Simulation summary

crystal & symmetry & case & functional & remark & net magnetic moment μ [μ_B/atom] & observed \\
\hline
KCoO2 & P4/nmm & - & LDA & not the ground state & 1.00 & - \\
monoclinic Mg3O4V & P2/c, #13 & - & r²SCAN+SOC & - & 0.00 & - \\
orthorhombic Co2GdIrPt2 & Imma, #74 & - & HSE & doubtful: the cell isn't fully relaxed & 2.05 & - \\
tetragonal Ga2TaTi4V & I4/mmm, #139 & ε_biax = -1% in the (001) plane & r²SCAN & - & 0.28 & - \\
tetragonal Ba2CaEuMg2 & I4/mmm, #139 & - & r²SCAN & not the ground state & 1.29 & - \\
tetragonal Ga2NiSe4 & P-42m, #111 & - & AM05 & - & 0.22 & - \\
L12 FeNi3 & - & - & r²SCAN+rVV10 & - & 1.32 & saturation moment per atom 1.22 μB (single crystal, 300 K, atomically ordered, volume magnetization) \\
tetragonal FeIr3 & P4/mmm, #123 & ε_biax = +0.75% in the (001) plane & BEEF-vdW & - & 0.00 & - \\
TaPd2Ni & P4/mmm & - & WC & - & 0.00 & - \\
monoclinic ordered Mo0.5W0.5Au5 & C2/m, #12 & - & r²SCAN & - & 0.10 & - \\
monoclinic CrF5Li2O & Cm, #8 & - & r²SCAN & - & 0.11 & - \\
orthorhombic Au5Cr & Cmmm, #65 & -2.25% biaxial strain in (001), no Poisson relaxation & GGA-PBEsol & - & 0.00 & - \\